Mg4AsSe2Cl (I4/mmm) was studied in r2SCAN+rVV10, where its harmonic average of the effective mass of holes over crystal directions equals 0.564 mₑ.